Calculated properties

At the hybrid DFT (HSE06) level, Re substituting for Bi (site 1 of 2) in rhombohedral BaBiO3 (space group R-3) (1 in 6) shows a cell parameter a of 6.249 Å, a cell length c of 14.81 Å, an average bond length at the dopant site (6 nearest neighbors) of 1.867 Å and a change in average atomic volume of 1.613 %.